First-principles data

* Y3Se2 (P-3m1), Cl_Se center, substitution level 1/14: SevenNet-0 (machine-learned potential) energy of substitution 0.5 eV
* Mg5Y (P4/mmm), (101) slab, t_film = 16.7 Å: r²SCAN+D3(BJ) surface energy 1.1 J m-2